First-principles data

formula; symmetry; functional; real part of the relative permittivity at 633 nm; imaginary dielectric function ε2(633 nm)
Y2ScTe; Amm2; r2SCAN+rVV10; -2.8; 18
calcium lanthanum germanide Ca₃La₃Ge₄; Amm2; r2SCAN; 8.2; 18
calcium gallium tin nitride Ca₄GaSnN₂; Amm2; r2SCAN; 5.3; 7.2
Ba2Rh2Si; C2/c; r2SCAN; 2.4; 15
yttrium zinc carbide Y₂ZnC; P6₃/mmc; r2SCAN; 3.3; 13
nickel iridium boride NiIrB; F4̄3m; r2SCAN; -13; 23
Nb-Al compound Nb₅Al₃; I4/mcm; r2SCAN; 2.7; 24
neptunium antimonide NpSb; P4/mmm; r2SCAN+rVV10; 4.2; 15
La-Ir-Ga compound La₂IrGa₁₀; I4/mmm; r2SCAN; -0.95; 30
titanium rhodium silicide Ti₂Rh₅Si; Pbam; r2SCAN; 18; 31
Ba-Zn-In-Ga compound Ba₂Zn₄InGa₃; P4̄m2; r2SCAN; -0.31; 17
Na2Li5Sn4; R-3m; r2SCAN; 4.9; 12